Task: estimate the hybrid DFT (HSE06) result for Au4Ag2Li3 (C2/m).
Answer: calculated band-gap energy 0.0 eV

Q: What does DFT-PBEsol give for neutral antisite Ni on the Fe sublattice in Fe3NiSi4 (R3) (32-atom supercell)?
A: The average DOS within approximately ±0.4 eV of the Fermi level is 0.602 states/eV per atom, the spin polarization near the Fermi level is -26.34 %, the M_tot per cell is 5.751 μB and the largest single-site spin moment (m_max) is 0.730 μB.

Q: What does r²SCAN+D3(BJ)-ATM give for Ge substituting for Si in wurtz-stannite Ag2ZnSiS4 (substitution level 1/4)?
A: The energy of substitution is 1.1 eV.

Q: What does DFT (r2SCAN) give for Ag substituting for Rh in Ca2RhPdSn4 (Amm2) (1 in 4)?
A: The energy of substitution is 1.3 eV.